Computed values

1. HfMoSi [P-62m]: HISS volume 16.3 Å3/atom
2. RuIr<sub>3</sub> [Pmmm]: GGA-PBEsol volume 13.9 Å3/atom
3. Al<sub>3</sub>P<sub>2</sub>Sb [P3m1], -1.6% axial strain in the [11-20] direction: GGA-PBEsol (remark: without LO-TO splitting) ω<sub>max</sub>(Γ) 427 cm-1
4. W<sub>4</sub>SiC<sub>2</sub>P [P-6m2]: BEEF-vdW volume 12.9 Å3/atom
5. BeZn<sub>3</sub>Te<sub>4</sub> [P3m1]: SevenNet-0 (machine-learned potential) formation energy from the elements -0.44 eV/atom
6. Pb<sub>2</sub>TiS<sub>3</sub>Se<sub>3</sub> [P3m1]: DFT-LDA bulk elastic modulus 42 GPa
7. α-arsenic telluride, uniaxial strain ∥ [001]: -4.5%, transverse dimensions constant: r2SCAN+D3(BJ) lowest zone-centre optic mode frequency (negative when imaginary) 45.15 cm-1
8. RbNa<sub>2</sub>BN<sub>2</sub> [I4/mmm]: r²SCAN (remark: doubtful) orientationally averaged effective hole mass (harmonic average) 2.422 m₀
9. Y2HfP3 [P-3m1]: LDA (VWN) density of states N(E) averaged over approximately E<sub>F</sub> ± 0.2 eV 0.270 states/eV per atom
10. Ti<sub>2</sub>V<sub>2</sub>N<sub>3</sub> [C2/m]: HSE density of states N(E) averaged over approximately E<sub>F</sub> ± 0.2 eV 0.402 states/eV per atom
11. strontium peroxide (SrO<sub>2</sub>) [Immm], +2% axial strain in the [100] direction: GLLB-SC calculated band-gap energy 4.92 eV
12. alpha-AgGaO2 [R-3m], -1% uniaxial strain along [11-20]: GGA-PBEsol energy difference ΔE with respect to the unstrained lattice 0.781 meV/atom, uniaxial tensile stress (negative in compression) -2.123 GPa
13. sodium hydrogen selenide (NaHSe) [P2<sub>1</sub>/m]: PET-OMat-S (machine-learned potential) Voigt–Reuss–Hill shear modulus 6.88 GPa, E<sub>Hill</sub> 18.18 GPa, Voigt-Reuss-Hill Poisson ratio ν<sub>VRH</sub> 0.322, v<sub>L</sub> (polycrystal) 3.027 km/s, transverse sound velocity v<sub>t</sub> of the polycrystalline aggregate 1.552 km/s, elastic Debye temperature θ<sub>D</sub> 190.8 K
14. Ca<sub>3</sub>ZnAl<sub>3</sub>In<sub>2</sub> [P-62m]: HSE calculated band-gap energy 0.00 eV
15. SrLa<sub>2</sub>InN [P4/mmm]: HSE volume 27.7 Å3/atom
16. TaWCr<sub>2</sub> [Fm-3m]: r²SCAN (remark: without LO-TO splitting) ω<sub>max</sub>(Γ) 294 cm-1
17. W<sub>2</sub>Ni<sub>4</sub>Al<sub>3</sub>Ge<sub>3</sub> [I4/mmm]: r²SCAN (remark: without LO-TO splitting) ω<sub>max</sub>(Γ) 323 cm-1
18. CaGeTe<sub>2</sub> [C2/m]: r²SCAN volume 29.9 Å3/atom
19. Lu<sub>2</sub>AsPO<sub>8</sub> [I-4m2]: HSE06+BSE (remark: doubtful) binding energy E<sub>b</sub> of the lowest-energy direct exciton 0.866 eV, real part of the complex refractive index at 589 nm with excitonic effects 1.882
20. PbSi<sub>5</sub> [C2/m]: r²SCAN shortest Pb–neighbor distance in the first coordination shell 2.608 Å, longest Pb bond length in the first coordination shell 2.653 Å
21. La<sub>3</sub>Al<sub>2</sub> [Immm], same cell size and shape as La<sub>3</sub>In<sub>2</sub>: r²SCAN lowest zone-centre optic mode frequency (negative when imaginary) -35.98 cm-1
22. LaPt2Al2B [P4/mmm]: HSE calculated band-gap energy 0.00 eV
23. LiTl<sub>4</sub>Br<sub>3</sub>I<sub>2</sub> [C2/m]: GGA-PBEsol calculated direct band gap 2.379 eV
24. YSc3Al2N6 [P2/m]: GGA-PBEsol (remark: without LO-TO splitting) ω<sub>max</sub>(Γ) 713 cm-1